compound & system & method & remark & vertical level above valence band of bixbyite In2O3 (charge +1 to 0) [eV] & relaxation energy after the vertical transition (charge +1 to 0) [eV] & mass-weighted displacement ΔQ between the charge states (+1/0) [amu^½ Å] \\
\hline
oxygen interstitial (O_i) in the vicinity of the bixbyite In$_2$O$_3$(001)–amorphous Al$_2$O$_3$ interface & 1.9 Å into the amorphous Al2O3 from interface 2, bonded to 2 Al + 1 In at charge +2, bonded to 4 Al at charge -2 & HSE06 & one site in one model; the defect moves or rebonds away from this site; its depth differs with its charge; this method missed its lab check; includes rebonding & 2.93 & 1.87 & 19.0 \\